DFT results

TiAlN2 (space group I-42d, #122)
functional: rMS-RPBEl
DOS near EF (about ±0.4 eV): 0.483 states/eV per atom

PtPdSn4 (space group P4/mmm, #123), Au_Pt, 1 in 4
functional: OFR2
DOS near EF (about ±0.4 eV): 0.394 states/eV per atom

TiTa2NbCo8 (space group Pmm2, #25), V_Co× (site 3 of 4), 24-atom cell
functional: r2SCAN+rVV10
remark: doubtful
DOS near EF (about ±0.4 eV): 1.158 states/eV per atom
spin polarization near the Fermi level: -10.32 %
total spin moment ms of the cell: 21.49 μB
highest spin magnetic moment among all atomic sites: 1.637 μB

CaSn2Bi2 (space group R-3m)
functional: HSE06
calculated band gap: 0.00 eV

Cd5S4Se (space group I-4, #82), (100) slab, 13.9 Å film
functional: r2SCAN
ionization potential: 6.03 eV

MgTl2SiTe4 (space group I-42m, #121)
functional: PET-OMat-S (machine-learned potential)
elastic stiffness c44: 7.82 GPa
isotropic Poisson ratio (VRH): 0.303
speed of sound (longitudinal, polycrystalline): 2.281 km/s
polycrystalline shear wave velocity: 1.211 km/s
Debye temperature from elastic constants: 125.7 K

Ga2AlB5N8 (space group R3m, #160), C_N (site 6 of 8), 12.5% C
functional: HSE06
calculated ε(lowest unoccupied) − ε(highest occupied): 0.000 eV

Mg4Pt2PdAg (space group R-3m, #166)
functional: BEEF-vdW
DOS near EF (about ±0.4 eV): 0.331 states/eV per atom

Bi2Se3O10 (space group C2/c, #15), As_O (site 4 of 5), 1 in 20
functional: LDA
total spin moment ms of the cell: 1 μB
highest spin magnetic moment among all atomic sites: 0.356 μB

NaPbIrH6 (space group F-43m, #216), (110) slab, 10.4 Å film
functional: HISS
ionization potential: 5.66 eV

ScMnAsO (space group P4/nmm), neutral Mn vacancy, 32-atom cell
functional: HSE06
DOS near EF (about ±0.4 eV): 0.178 states/eV per atom
spin polarization near the Fermi level: 30.12 %
highest spin magnetic moment among all atomic sites: 4.238 μB

TaWSe4 (space group Pmma), sheet, 1 layer
functional: MS-B86bl
remark: doubtful: it includes the strain energy of another functional's geometry
E_f: -0.62 eV/atom

NaLiMgTe2 (space group Cm, #8)
functional: HSE06
volume: 28.2 Å³ per atom

SrPtZn (space group P-6m2, #187), Hg_Zn, 1 in 8
functional: HSE06
DOS near EF (about ±0.4 eV): 0.353 states/eV per atom

Sc4PtCu2Ga (space group R-3m, #166), W_Sc (14-fold site), 1 in 16
functional: r2SCAN
DOS near EF (about ±0.4 eV): 0.625 states/eV per atom

CuAlF6 (space group R-3, #148), (11-20) slab, 4.8 Å film
functional: SOGGA
highest spin magnetic moment among all atomic sites: 0.000 μB

Hg4Mg8TeS7Se4 (space group P3m1, #156)
functional: AM05
remark: doubtful: it includes the strain energy of another functional's geometry
E_f: -0.92 eV/atom

Cu2SnCl6, V_Sn× in a sheet, 36-atom cell
functional: PBEsol
total spin moment ms of the cell: 4 μB
highest spin magnetic moment among all atomic sites: 0.374 μB

Mn2Pd3 (space group I4/mmm, #139), (101) slab, 9.0 Å film
functional: TM
remark: not the ground state
DOS near EF (about ±0.2 eV): 0.446 states/eV per atom
spin polarization near the Fermi level: -23.68 %
highest spin magnetic moment among all atomic sites: 4.217 μB

Nb4AlSnC2 (space group P-6m2, #187), B_C, 1 in 8
functional: PBEsol
DOS near EF (about ±0.4 eV): 0.447 states/eV per atom

Co2NiCuAl4 (space group Amm2, #38), V_Cu×, 32-atom cell
functional: r2SCAN
DOS near EF (about ±0.4 eV): 0.460 states/eV per atom

BaSrCrO4 (space group P2_1/m, #11), (110) slab, 8.0 Å film
functional: HSEsol
magnetization M: 0.29 μB per atom

CaPb2Te3 (space group P-3m1, #164), (11-20) slab, 11.3 Å film
functional: HSE06
mean nearest-neighbour distance: 3.114 Å
vertical distance between the film's topmost and bottommost nuclei: 9.285 Å
shortest interatomic contact: 3.055 Å

SrO2 (space group Immm), (100) surface, 10.5 Å film
functional: optB88-vdW
CBM depth below vacuum: 1.59 eV

V5W3Sn (space group Imm2, #44)
functional: r2SCAN
DOS near EF (about ±0.4 eV): 0.941 states/eV per atom
mixing energy relative to V8Sn and W8Sn in the I4/mmm structure: -1.173 meV/atom

Au4Ga3Sb3 (space group P3m1, #156), Ag_Au (site 3 of 4), 1 in 12
functional: r2SCAN
DOS near EF (about ±0.4 eV): 0.346 states/eV per atom

Ca4Ag3AuPb8 (space group I-42m, #121)
functional: PET-OMat-S (machine-learned potential)
G_Hill: 12.53 GPa
Young's modulus (Voigt–Reuss–Hill average): 33.99 GPa
highest Γ-point phonon frequency of the simulation cell: 160.9 cm-1
mixing energy relative to CaAgPb2 and CaAuPb2 in the P4/nmm structure: -0.554 meV/atom
isotropic Poisson ratio (VRH): 0.356
speed of sound (longitudinal, polycrystalline): 2.509 km/s

WMo3 (space group Fm-3m), Fe substituting for Mo (next to 4 Mo and 4 W), 8.33% Fe
functional: PBEsol
remark: doubtful: the moment doesn't fit the electron count, so bands are partly filled on this k-mesh
total spin moment ms of the cell: 2.644 μB
highest spin magnetic moment among all atomic sites: 2.135 μB

Na2PbMnBr6 (space group R3), neutral Pb-on-Br antisite (site 2 of 2), 30-atom cell, from the pure elements
functional: vdW-DF2
remark: doubtful: it includes the strain energy of another functional's geometry
E_form: 4.08 eV

UPt (space group R-3m, #166), (11-20) slab, 5.7 Å film
functional: LDA
magnetization M: 0.64 μB per atom

Ta7Se12 (space group C2/m, #12)
functional: PET-OMat-S (machine-learned potential)
remark: doubtful: it includes the strain energy of another functional's geometry
E_f: -0.77 eV/atom

CaAlAsO (space group P63mc), neutral O vacancy, 32-atom cell
functional: r2SCAN
mean radial shift ⟨Δr⟩ of the defect's first neighbours (negative if inward): -0.213 Å
maximum host-atom displacement Δr_max: 0.213 Å